formula & system & theory & remark & result \\
\hline
amorphous HfO2 slab terminated by 6.7 F per nm² & reaction MoOCl4 → MoOCl3* + Cl* (with one of the surface's O pulled off it and onto the Mo in the product's settled form), 1.19 nm² cell & HSE06-D3(BJ)//r2SCAN+rVV10 & not checked against measurements; one patch of a glass that a learned potential made; the slab has a lower form & reaction energy (from the separated reactants to the adsorbed products, with the surface annealed) -2.25 eV \\
bare TiN(100) & reaction Mo(CO)6 → Mo(CO)5* + CO* at a full inhibitor layer of butylphosphonic acid (bound by BuPO3H2 → PC4H10O3* + ½ H2; 5.6 per nm²), less one molecule per cell,, 1.78 nm² cell, gas at 10 Pa & transition-state theory on optB88-vdW//r2SCAN+rVV10 & not checked against measurements; a surface atom is drawn up, over an unknown barrier; from a constrained structure, not a true saddle; its electronic state is in doubt; the final products' energy is unknown; with estimated vibrations & log10 of the net rate per site in s⁻¹, ignoring competing reactions (150 °C) -65.5; log10 of the net rate per site in s⁻¹, ignoring competing reactions (250 °C) -53.3; log10 of the net rate per site in s⁻¹, ignoring competing reactions (350 °C) -45.1 \\
amorphous SiO2 film surface with an areal OH density of 4.1/nm² & reaction O-[C3H9Si]* + AlHMe2 → O-AlHMe* + [C3H9Si]Me (AlHMe2 = hydridodimethylaluminium) at a full inhibitor layer of (dimethylamino)trimethylsilane (bound by SiMe3(NMe2) + H* → SiC3H9* + C2H7N; 2.8 per nm²), 1.45 nm² cell & ωB97M-V//r2SCAN+rVV10 & not checked against measurements; one patch of a glass that a learned potential made; the slab has a lower form & transition-state energy (relative to the separated reactants) 0.52 eV; activation barrier (from the adsorbed state) 1.44 eV; reaction energy (from the separated reactants to the adsorbed products) -0.71 eV; reaction energy (from the separated reactants to the separated products) -1.09 eV \\
amorphous Al2O3 with 7.2 OH per nm² & MoF6 adsorbed on a full inhibitor layer of acetic acid (bound by AcOH + OH* → C2H3O2* + H2O; 5.4 per nm²), 1.11 nm² cell, gas at 10 Pa & transition-state theory on optB88-vdW//r2SCAN+rVV10 & not checked against measurements; one patch of a glass that a learned potential made; the inhibitors move aside, over an unknown barrier; the reference layer relaxed to a lower form; the slab has a lower form; with estimated vibrations & log10 of the equilibrium fractional coverage by the intact molecule, ignoring reactions (400 °C) -10.2 \\